[optB88-vdW] MgCd3Te2SSe (Pm) (remark: doubtful: it includes the strain energy of another functional's geometry): energy relative to the composition-weighted average of MgCd₃S₃Se and MgCd₃Te₃Se in their Pm forms = 0.007 meV/atom